Calculated properties

the reaction CH3CH* → CH3* + CH* on Si-terminated TaSi2(10-12) by optB88-vdW//rev-vdW-DF2 (remark: not checked against measurements) => reaction energy for separately adsorbed reactants and products -0.43 eV
Si2=N• dangling bond near the Si3N4/Si(001) interface, 3.0 Å into the amorphous Si3N4 from interface 1, total charge 0, reaction: N• + H2 → N-H + H by r2SCAN+rVV10 + transition-state theory with a kT/h prefactor (remark: one path at one site in one model; the released atom ends up bonded, not free; an end point may not be fully relaxed; not checked against measurements) => log10 of the reverse-reaction rate per second with zero-point vibrational energy correction, 125 °C 2.0, log10 of the reverse-reaction rate per second with zero-point vibrational energy correction, 400 °C 6.7
amorphous InGaZnO4 of low density (5.24 g/cm³), O atom (bonded to 2 In and 1 Zn; 3.89 Å from the defect) at interstitial H (charge +1; as a hydroxyl; nearest metals Zn at 2.7 Å, Zn at 2.7 Å, Zn at 2.7 Å, Zn at 3.5 Å and In at 3.8 Å) by LAK on r2SCAN geometries (remark: such values missed their lab check; a learned potential made the glass) => C_Q(¹⁷O) 4.54 MHz
layered hexagonal (held flat) AlN with Hf on 18.8% of the cation sites and compensating vacancies on 6.25% of the cation sites, stress-free, one quasi-random Al36Hf9N48 cell by DFT-LDA (remark: not checked against measurements) => unit-cell dimension a 3.362 Å, c-axis lattice constant 4.230 Å
gaseous CuCp(N2)⁻, doublet, anion of: (cyclopentadienyl)(dinitrogen)copper by ωB97X-D3(BJ) (remark: the ion is at best metastable) => stockholder (Hirshfeld) charge on Cu 0.33 e, Hirshfeld partial charge on the cyclopentadienyl (Cp) ligand -0.70 e, Hirshfeld charge on the dinitrogen ligand -0.63 e, Hirshfeld spin population on the Cu atom 0.11, Hirshfeld spin population on the Cp ligand 0.03, Hirshfeld spin population on the dinitrogen ligand 0.86
gaseous SiHF2Cl, name: chlorodifluorosilane by binary-encounter-Bethe (BEB) theory on Hartree-Fock orbitals with an ωB97M-V threshold => total electron-impact ionization cross section at the peak 7.15 Å²
shorted parallel-plate capacitor made of (0001)-oriented WZ ZnO and (111)-oriented, nitrogen-terminated TaN electrodes, MFM stack with abrupt interfaces, single-domain FE of 8 cation layers, rock-salt-phase TaN strained to the FE lattice by r2SCAN+rVV10 (remark: not checked against measurements; an electrode reconstructed; sensitive to the k-mesh; carriers spilled into the film in r2SCAN+rVV10, so barriers and fields reflect a pinned band edge, not the interface) => out-of-plane electric field in the film (negative when opposite to the polarization) 3.9 MV/cm
reaction CO* → C* + O* on Mo/Si-terminated tetragonal MoSi2(110) by rev-vdW-DF2 (remark: a much lower path may exist) => stretched C-O bond length in the TS geometry (bond breaking) 1.87 Å, imaginary frequency of the transition state (magnitude, rigid slab) 371 1/cm, net charge on the adsorbate at the saddle point (Bader partitioning) -2.33 e, ΔZPE‡ (forward) -0.05 eV